First-principles data

formula  case  functional  remark  result
1,3-cyclohexadiene adsorbed on Ir(100)  1.19 nm² cell, chd: 1,3-cyclohexadiene  rev-vdW-DF2  not checked against measurements  mean adsorption energy per adsorbate (negative if bound) (0.8 per nm²) -2.98 eV; mean adsorption energy per adsorbate (negative if bound) (1.7 per nm²) -2.96 eV; mean adsorption energy per adsorbate (negative if bound) (2.5 per nm²) -2.50 eV; mean adsorption energy per adsorbate (negative if bound) (3.4 per nm²) -2.29 eV
H$_{2}$O* + I* -> HI* + OH* step on the Si-terminated Mo$_{5}$Si$_{3}$(110) slab  -  rev-vdW-DF2  -  O-H distance in the transition state (breaking bond) 2.41 Å; H-I distance in the transition state (forming bond) 1.68 Å; magnitude of the transition state's imaginary frequency (rigid slab) 75 cm-1; net Bader charge on the adsorbate in the transition state -0.75 e; zero-point correction to the forward barrier -0.13 eV